Simulation summary

formula	symmetry	method	result
Sr2Cu3As4	P-4m2	r2SCAN	states at the Fermi level per eV per atom of its element (Sr 4d) 0.086; states at the Fermi level per eV per atom of its element (Cu 3d) 0.086; states at the Fermi level per eV per atom of its element (As 4s) 0.018; states at the Fermi level per eV per atom of its element (As 4p) 0.26
Pt3AgP	C2/m	r2SCAN	density 14.4 g/cm³
MgCd7Te8	F-43m	r2SCAN+rVV10	mean Bader charge (Mg) 1.60 e; mean Bader charge (Cd) 0.61 e; mean Bader charge (Te) -0.73 e
CrRuAs	P-62m	r2SCAN	mean Bader basin volume (Cr) 11.1 Å³; mean Bader basin volume (Ru) 16.5 Å³; mean Bader basin volume (As) 16.6 Å³
HfPdAuGa	F-43m	r2SCAN	states at Fermi level with spin-orbit coupling 0.37 per eV per atom
ZrNBr	Pmmn	r2SCAN+rVV10	hole density of states mass 1.3 m_e; effective density of valence states at 300 K 3.7e+19 per cm³; distance to the next valence band 0.50 eV
Sr2TcO4	I4/mmm	r2SCAN	mean Bader charge (Sr) 1.60 e; mean Bader charge (Tc) 2.07 e; mean Bader charge (O) -1.32 e
Mg5Rh2Zn5	C2/m	r2SCAN	interband ε2 (0.5 eV) 62; interband ε2 (0.75 eV) 42; interband ε2 (1 eV) 25; interband ε2 (1.25 eV) 21; interband ε2 (1.5 eV) 17; interband ε2 (2 eV) 27